[vdW-DF3-opt2] SrGa2S4 (Fddd, #70): formation energy = -1.2 eV/atom
[PBEsol] β1-Ni3Si: isotropic shear modulus = 117 GPa, isotropic Young's modulus = 301 GPa, isotropic Poisson's ratio = 0.292, elastic constant C11 = 349 GPa, elastic constant C12 = 187 GPa, elastic constant C13 = 187 GPa; vs experiment: Young's modulus 139.3 GPa